Simulation summary

With rev-vdW-DF2, we obtain for the reaction Ti(NH3)F4* → Ti(NH3)F3* + F* on N/Ti-terminated TiN(100) a Ti-F distance in the transition state (breaking bond) of 3.51 Å, a magnitude of the transition state's imaginary frequency (rigid slab) of 100 cm-1, a net Bader charge on the adsorbate in the transition state of -0.96 e and a zero-point correction to the forward barrier of -0.02 eV.